Simulation summary

ZnNi9O10 [P-1]
functional: r2SCAN+U
lowest optical vibration at Γ: 154 cm⁻¹

La3GaO6 [Cmc21]
functional: r2SCAN+rVV10
lowest optical vibration at Γ: 65 cm⁻¹
highest vibration at Γ, with the longitudinal shift: 653 cm⁻¹

GdInO3 [Pnma]
functional: DFT-r2SCAN
lowest optical vibration at Γ: 51 cm⁻¹

La10Sn4O3 [No. 139]
functional: DFT-r2SCAN
lowest optical vibration at Γ: 29 cm⁻¹
highest vibration at Γ, without the longitudinal shift: 351 cm⁻¹

RbCu2TaSe4 [No. 40]
functional: r2SCAN+rVV10
lowest optical vibration at Γ: 37 cm⁻¹
highest vibration at Γ, with the longitudinal shift: 297 cm⁻¹
polar coupling factor 1/ε∞ − 1/ε0: 0.0549

chalcopyrite silver aluminum disulfide [No. 122]
functional: r2SCAN+rVV10
lowest optical vibration at Γ: 34 cm⁻¹
highest vibration at Γ, with the longitudinal shift: 497 cm⁻¹

CdNiP2O7 [No. 5]
functional: r2SCAN+U
lowest optical vibration at Γ: 66 cm⁻¹

MgV2O5 [No. 63]
functional: r2SCAN+U
lowest optical vibration at Γ: 99 cm⁻¹

ZrTaN [No. 129]
functional: DFT-PBEsol
lowest optical vibration at Γ: 122 cm⁻¹
highest vibration at Γ, without the longitudinal shift: 578 cm⁻¹
root-mean-square frequency of the vibrations: 316 cm⁻¹

NaGdTiO4 [No. 57]
functional: r2SCAN+U
lowest optical vibration at Γ: -83 cm⁻¹

GaAlSb2 [P-4m2]
functional: r2SCAN+rVV10
lowest optical vibration at Γ: 62 cm⁻¹
highest vibration at Γ, with the longitudinal shift: 340 cm⁻¹
largest principal static permittivity: 13.6

Li8TaO6 [No. 2]
functional: DFT-r2SCAN
lowest optical vibration at Γ: 185 cm⁻¹

Ca3Ge2As4 [P21/c]
functional: r2SCAN+rVV10
lowest optical vibration at Γ: 44 cm⁻¹
highest vibration at Γ, with the longitudinal shift: 294 cm⁻¹
largest principal static permittivity: 17.4

ordered Mg0.5Zn0.5S [No. 115]
functional: r2SCAN+rVV10
lowest optical vibration at Γ: 106 cm⁻¹
highest vibration at Γ, with the longitudinal shift: 428 cm⁻¹
mean frequency of the polar vibrations: 299 cm⁻¹

BaGa2SiS6 [No. 1]
functional: r2SCAN+rVV10
lowest optical vibration at Γ: 62 cm⁻¹
highest vibration at Γ, with the longitudinal shift: 558 cm⁻¹

NiGeO3 [R-3]
functional: r2SCAN+U
lowest optical vibration at Γ: 180 cm⁻¹

HgAsP [No. 156]
functional: optB86b-vdW
lowest optical vibration at Γ: 15 cm⁻¹
highest vibration at Γ, without the longitudinal shift: 413 cm⁻¹

HoCd2 [No. 191]
functional: DFT-r2SCAN
lowest optical vibration at Γ: 70 cm⁻¹
highest vibration at Γ, without the longitudinal shift: 157 cm⁻¹

LaMoO4 [No. 15]
functional: r2SCAN+U
lowest optical vibration at Γ: 108 cm⁻¹

NiGeO2 [No. 1]
functional: r2SCAN+U
lowest optical vibration at Γ: 86 cm⁻¹

MnZrO3 [No. 161]
functional: r2SCAN+U
lowest optical vibration at Γ: 137 cm⁻¹

GaAlO3 [No. 33]
functional: r2SCAN+rVV10
lowest optical vibration at Γ: 98 cm⁻¹
highest vibration at Γ, with the longitudinal shift: 887 cm⁻¹

Ta3Al [No. 63]
functional: DFT-r2SCAN
lowest optical vibration at Γ: 69 cm⁻¹
highest vibration at Γ, without the longitudinal shift: 338 cm⁻¹

barium nickel tungstate [No. 225]
functional: r2SCAN+U
lowest optical vibration at Γ: 124 cm⁻¹